{"compound": "free-standing (011) slab of polar orthorhombic (Pca21) ZrO2 with 8 cation layers", "system": "polar axis along c, under +3% biaxial strain, 1 OH⁻ adsorbed on the positive surface and 1 H⁺ on the negative surface per 40 Å² cell", "method": "r²SCAN+rVV10", "remark": "not checked against measurements", "average Bader charge on the cations of cation plane 7, counting from the surface with positive polarization charge [e]": 2.69, "average Bader charge on the cations of cation plane 8, counting from the surface with positive polarization charge [e]": 2.62}